{"formula": "beta-PtTi", "xc": "r2SCAN+rVV10", "D_calc [g/cm3]": 12.90, "crystal binding energy relative to isolated atoms [eV atom⁻¹]": 6.34, "DOS(EF) [per eV per atom]": 1.22}
{"formula": "Tl2Sr3Pb2F12 (thallium strontium lead fluoride)", "sg": "Cm", "xc": "DFT (r2SCAN)", "D_calc [g/cm3]": 6.21, "crystal binding energy relative to isolated atoms [eV atom⁻¹]": 4.53}